First-principles data

Fe(BF4)F (C2/c), (100) surface, ending in F over F and FeBF
functional: r²SCAN+U
surface energy: 0.27 J/m2

(001) Ge7Si9 surface (Pm), terminated by 4 Ge, with 4 Si beneath, from the bulk band edges
functional: r2SCAN
ionization energy: 4.95 eV